Calculated properties

Ag2 As1 Cu1 Te4 in #82, biaxially strained by +2% in the (110) plane
functional: r²SCAN+D3(BJ)-ATM+SOC
DOS near E_F (about ±0.2 eV): 0.237 states/eV per atom

O3 Ti1 Zn1 in #161, using the ZnSnO₃ cell parameters
functional: PBEsol+DMFT
maximum PM-phase persistent d-shell moment: 0.048 μB
largest instantaneous d-electron local moment: 1.167 μB